Calculated properties

[TASK] AlIn2Sc2N5 in R3m, rhombohedral: mh* (harmonic average over directions) = 0.574 mₑ
[MS2] ordered cubic perovskite lead indium niobate (remark: doubtful): mh* (harmonic average over directions) = 1.614 mₑ